Task: estimate the hybrid DFT (HSE06) result for Ga on As's site next to Ga on As's site in zinc-blende GaAs (space group F-43m) (charge +1, spin 1/2, about Cs symmetry, nucleus: Ga with 4 Ga at 2.56 to 2.91 Å, part of the defect and with the most spin) (remark: the ground state is unsure; the isotropic part lacks core polarization).
Answer: isotropic hf interaction constant a of ⁶⁹Ga -184 MHz and axial hyperfine coupling constant b of ⁶⁹Ga (with A∥ = a + 2b) 81.2 MHz

Q: What does hybrid DFT (HSE06) give for the complex formed by B replacing Ga and Be replacing Ga (B_Ga–Be_Ga) in GaN (charge 0, spin 1/2, about Cs symmetry, nucleus: Ga with 4 N at 1.94 to 1.98 Å, 4.02 Å from the atom with the most spin, mean of 2 alike) (remark: the isotropic part lacks core polarization)?
A: The isotropic hf interaction constant a of ⁶⁹Ga is 3.42 MHz and the axial hyperfine coupling constant b of ⁶⁹Ga (with A∥ = a + 2b) is 2.57 MHz.

Task: estimate the PBEsol on HSE06 geometries result for the complex formed by Be replacing Ga and Ti replacing Ga (Be_Ga–Ti_Ga) in β-Ga2O3 (space group C2/m) (charge +1, spin 1/2, on the Ga site with 4 O at a mean 1.84 Å and the Ga site with 6 O at a mean 2.00 Å, about Cs symmetry, nucleus: Ga with 4 O at 1.82 to 1.86 Å, 3.24 Å from the atom with the most spin) (remark: the isotropic part lacks core polarization).
Answer: isotropic hf interaction constant a of ⁶⁹Ga -4.44 MHz and axial hyperfine coupling constant b of ⁶⁹Ga (with A∥ = a + 2b) 0.44 MHz

Task: estimate the DD-PBE0 on HSE06 geometries result for the complex formed by N replacing P and O replacing P (N_P–O_P) in GaP (charge 0, spin 1/2, about Cs symmetry, nucleus: Ga with 1 N at 2.05 Å and 2 P at 2.43 Å, with the most spin) (remark: the isotropic part lacks core polarization).
Answer: isotropic hf interaction constant a of ⁶⁹Ga 2147 MHz and axial hyperfine coupling constant b of ⁶⁹Ga (with A∥ = a + 2b) 71.0 MHz

Task: estimate the r2SCAN on HSE06 geometries result for the complex formed by N replacing O and N replacing O (N_O–N_O) in InGaZnO4 (space group P2/m) (Ga and Zn ordered in rows, charge -1, spin 1/2, on the O site with 2 Ga and 2 Zn at a mean 2.03 Å and the O site with 2 Ga and 2 Zn at a mean 2.03 Å, about C1 symmetry, nucleus: Ga with 4 O at 1.87 to 2.19 Å and 1 N at 1.91 Å, 1.91 Å from the atom with the most spin) (remark: the isotropic part lacks core polarization; in a test radical the isotropic part was over 25% off the all-electron value).
Answer: isotropic hf interaction constant a of ⁶⁹Ga -130 MHz and axial hyperfine coupling constant b of ⁶⁹Ga (with A∥ = a + 2b) 1.81 MHz